{"formula": "K2Te3", "sg": "No. 62", "case": "(210) slab, terminated by KTe over Te", "xc": "r2SCAN+rVV10", "surface relaxation Δz of the outer Te atoms (relative to the slab center, outward positive) [angstrom]": 0.05, "surface relaxation Δz of the outer K atoms (relative to the slab center, outward positive) [angstrom]": -0.12}
{"formula": "SrP3", "sg": "No. 12", "case": "As atom occupying a P lattice site, Wyckoff position 8j (0.15, 0.25, 0.99), chemical potential limit giving the lowest defect formation energy", "xc": "r2SCAN with HSE06 band edges", "ΔE_f(q = +2) with the Fermi energy at the VBM [eV]": 0.59, "ΔE_f(q = +1) with the Fermi energy at the VBM [eV]": 0.22, "ΔE_f(q = 0) with the Fermi energy at the VBM [eV]": 0.07}
{"formula": "rutile TiO2", "case": "C atom occupying a Ti lattice site", "xc": "DD-RSH-CAM", "(0/4+) level relative to the valence band maximum [eV]": 1.26, "(0/4+) level's depth below the conduction band minimum [eV]": 2.81}
{"formula": "zinc-blende InP", "sg": "F-43m", "case": "Mg on In's site next to Mg on In's site", "xc": "HSE06", "remark": "the host may rearrange around Mg_In–Mg_In(0)", "pair binding energy (Mg_{In}^- + Mg_{In}^- + 2 h⁺ → (Mg_{In}–Mg_{In})^0, > 0 is attractive) [eV]": -0.10}
{"formula": "wurtzite AlN", "case": "Al-site vacancy paired with a Be atom occupying an Al lattice site", "xc": "HSE06", "remark": "Be_Al–v_Al(+2) can rearrange into a lower defect; the host may rearrange around Be_Al–v_Al(+2); Be_Al–v_Al can rearrange into a lower defect", "magnetic moment (q = +2) [μB]": 2}
{"formula": "TlNaK2F6", "sg": "No. 225", "case": "(100) slab, terminated by a half-occupied layer of K2F2 over NaTlF4", "xc": "r2SCAN", "energy of occupied surface states above the valence band maximum [eV]": 0.12, "mean of the two principal surface stresses (tension positive) [N/m]": 0.0}
{"formula": "Fe5B2P", "sg": "No. 140", "case": "(110) slab, terminated by 2 Fe over Fe2P2 and, on the other side, terminated by B over Fe4B2", "xc": "r2SCAN", "γ_avg [J/m²]": 2.28, "mean surface stress (f_xx + f_yy)/2 (tension positive) [N/m]": 3.3}
{"formula": "alpha-Al2O3", "sg": "R-3c", "case": "Cl on O's site next to Ga on Al's site", "xc": "r2SCAN", "pair binding energy (Cl_{O}^+ + Ga_{Al}^0 → (Cl_{O}–Ga_{Al})^+, > 0 is attractive) [eV]": 0.16}
{"formula": "C13H14Cl2N2Pb", "sg": "P21/m", "case": "(001) surface, ending in Cl over 2 H", "xc": "r2SCAN+rVV10", "E_cleav [meV Å⁻²]": 17.3, "energy of occupied surface states above the valence band maximum [eV]": 0.23, "mean of the two principal surface stresses (tension positive) [N/m]": 0.0}
{"formula": "ZnTe", "sg": "F-43m", "case": "C on Te's site, in the growth that favours it most", "xc": "r2SCAN+rVV10 with HSE06 band edges", "remark": "further charges may be stable", "ΔE_f(q = -1) with the Fermi energy at the VBM [eV]": 4.80, "ΔE_f(q = -2) with the Fermi energy at the VBM [eV]": 5.20}
{"formula": "Y3CeS6", "sg": "No. 11", "case": "(30-1) slab, terminated by S over 2 S, from the bulk band edges", "xc": "r2SCAN", "ionization potential [eV]": 5.46}
{"formula": "Bi2Si3O9", "sg": "No. 176", "xc": "r2SCAN", "calculated lowest direct bandgap [eV]": 4.30, "calculated energy gap including spin-orbit interaction [eV]": 3.99}
{"formula": "monoclinic Mo9O26", "sg": "No. 13", "case": "(100) slab, terminated by MoO2 over O", "xc": "r2SCAN", "work function φ [eV]": 5.01}
{"formula": "Bi2La4O9", "sg": "No. 1", "case": "Mg atom occupying a La lattice site, Wyck. 1a, frac. coords. 0 0 0", "xc": "r2SCAN with HSE06 band edges", "remark": "further charges may be stable", "(-/0) level relative to the valence band maximum [eV]": 1.11, "(-/0) level's depth below the conduction band minimum [eV]": 2.50}
{"formula": "ZnSc2O4", "sg": "Fd-3m", "case": "Mg on Sc's site", "xc": "r2SCAN with HSE06 band edges", "remark": "further charges may be stable", "FWHM at 300 K of the luminescence from electron capture by a centre of charge 0 [eV]": 0.67}
{"formula": "Cd3BeTe4", "sg": "I-42m", "case": "Cd vacancy, site 2a at 0 0 0, in the growth that favours it most", "xc": "r2SCAN+rVV10 with HSE06 band edges", "ΔE_f(q = +2) with the Fermi energy at the VBM [eV]": 1.53, "ΔE_f(q = -1) with the Fermi energy at the VBM [eV]": 2.08, "ΔE_f(q = -2) with the Fermi energy at the VBM [eV]": 2.74}
{"formula": "CdKGeAs2", "sg": "No. 2", "case": "(110) slab, terminated by Cd over As, from the bulk band edges", "xc": "HSE06", "ionization potential [eV]": 4.01}
{"formula": "monoclinic Y2O3", "sg": "C2/m", "lab value": "density 5.41 g/cm³ (monoclinic, theoretical (X-ray) density); Y2O3 (cubic, Ia-3): cohesive energy 7.27 eV per atom (atomization enthalpy at 298 K, thermochemical cycle)", "xc": "r2SCAN", "E above hull [meV/atom]": 34, "cohesive energy E_c [eV/atom]": 7.19, "crystallographic density D_x [g/cm³]": 5.45}
{"formula": "CrThS3", "sg": "Pnma", "case": "(100) surface, ending in 2 S over Th and S, from the bulk band edges", "xc": "HSE06", "electron affinity (EA) [eV]": 3.74}
{"formula": "Ge2SeS", "sg": "No. 160", "case": "neutral Se-site vacancy, Se-rich", "xc": "r2SCAN+rVV10", "E_f [eV]": 2.20}
{"formula": "olivine-type Mg2GeSe4", "case": "hole self-trapping", "xc": "r2SCAN", "remark": "no self-trapped carrier was found", "polaron self-trapping energy [eV]": 0.00}
{"formula": "Ba3Sc(CO3)F7", "sg": "Cmcm", "case": "(010) surface, ending in Sc over 4 F and 2 Ba", "xc": "r2SCAN", "energy of occupied surface states above the valence band maximum [eV]": 1.13, "depth of empty surface states below the conduction band minimum [eV]": 0.44, "mean of the two principal surface stresses (tension positive) [N/m]": -0.1}
{"formula": "NiFe(PO4)2", "sg": "R3", "case": "(10-11) surface, ending in O over O, PO (out of PO2) and O and, on the other side, ending in O (out of PO2) over Ni, O and PO", "xc": "r2SCAN", "γ_avg [J/m²]": 1.09, "mean surface stress (f_xx + f_yy)/2 (tension positive) [N/m]": 0.8}
{"formula": "GeAs4Te7", "sg": "No. 164", "case": "As-site vacancy, crystallographic site 2d, x/a = 1/3, y/b = 2/3, z/c = 0.16", "xc": "HSE06", "remark": "further charges may be stable", "(3-/+) level relative to the valence band maximum [eV]": 0.09, "(3-/+) level's depth below the conduction band minimum [eV]": 0.42}